Calculated properties

Task: estimate the DFT (LDA) result for a 7-layer WS2 slab with the stacking sequence AbA-BcB-CaC-AbA-BcB-CaC-AbA (stacking sequence read from the bottom up, capital letters denote anions) (remark: not checked against measurements).
Answer: valence band maximum with respect to the top-surface vacuum level -5.395 eV and conduction band edge Ec relative to the vacuum level on the upper side -4.663 eV

Q: What does DFT (LDA) give for a 5-layer stack of MoS2 in AbA BcB CbC BcB AbA stacking (stacking sequence read from the bottom up, capital letters denote anions) (remark: not checked against measurements)?
A: The valence band maximum with respect to the top-surface vacuum level is -5.366 eV and the conduction band edge Ec relative to the vacuum level on the upper side is -4.552 eV.

Q: What does optB86b-vdW give for a 3-layer-thick MoSe2 nanosheet in AbA/BcB/CaC registry (stacking sequence read from the bottom up, capital letters denote anions) (remark: not checked against measurements)?
A: The valence band maximum with respect to the top-surface vacuum level is -5.282 eV and the conduction band edge Ec relative to the vacuum level on the upper side is -4.246 eV.

Task: estimate the optB86b-vdW result for a 5-layer stack of WSe2 in AbA CaC BcB CaC AbA stacking (stacking sequence read from the bottom up, capital letters denote anions) (remark: not checked against measurements).
Answer: valence band maximum with respect to the top-surface vacuum level -5.110 eV and conduction band edge Ec relative to the vacuum level on the upper side -4.025 eV

Task: estimate the DFT (LDA) result for a 5-layer stack of BN in Ab Bc Ca Bc Cb stacking (stacking sequence read from the bottom up, capital letters denote anions) (remark: not checked against measurements).
Answer: valence band maximum with respect to the top-surface vacuum level -5.989 eV and conduction band edge Ec relative to the vacuum level on the upper side -1.987 eV

Q: What does rev-vdW-DF2 with spin-orbit coupling give for bilayer α-In2Se3 with AbBcA BaCcB stacking (tetrahedral sides facing away from each other) (stacking sequence read from the bottom up, capital letters denote anions) (remark: not checked against measurements; a layer's own planes slip at some shifts, so it may keep its form only by symmetry)?
A: The valence band maximum at the Γ point with respect to the top-surface vacuum level is -5.205 eV, the layer 1 contribution to the VBM (layers counted from the bottom) is 58 %, the layer 2 contribution to the VBM (layers counted from the bottom) is 42 %, the Γ-point CB edge position vs. top vacuum level is -4.745 eV, the layer 1 contribution to the CBM (layers counted from the bottom) is 48 % and the layer 2 contribution to the CBM (layers counted from the bottom) is 52 %.

Q: What does HSE06 on r2SCAN+rVV10 geometries give for a 180°-twisted PtS2 bilayer with AbC AcB stacking (stacking sequence read from the bottom up, capital letters denote anions) (remark: not checked against measurements)?
A: The valence band maximum with respect to the top-side vacuum level, at 0.25 of the Γ→K distance is -6.433 eV, the layer 1 contribution to the VBM (layers counted from the bottom) is 53 %, the layer 2 contribution to the VBM (layers counted from the bottom) is 47 %, the lowest conduction-band energy referred to the vacuum above (at 0.50 of the way from the zone centre to M) is -4.488 eV, the layer 1 contribution to the CBM (layers counted from the bottom) is 42 % and the layer 2 contribution to the CBM (layers counted from the bottom) is 58 %.

Q: What does HSE06 on r2SCAN+rVV10 geometries give for a MoS2/WS2/MoS2 van der Waals heterostructure with the stacking sequence AbA/BcB/AbA (sites labeled bottom to top, uppercase for anions and lowercase for cations, strained to the same lattice parameter) (remark: not checked against measurements)?
A: The valence band maximum at the Γ point with respect to the top-surface vacuum level is -5.660 eV, the layer 1 contribution to the VBM (layers counted from the bottom) is 16 %, the layer 2 contribution to the VBM (layers counted from the bottom) is 68 %, the layer 3 contribution to the VBM (layers counted from the bottom) is 16 %, the CBM energy at the K point referenced to the top-surface vacuum level is -4.221 eV and the layer 1 contribution to the CBM (layers counted from the bottom) is 50 %.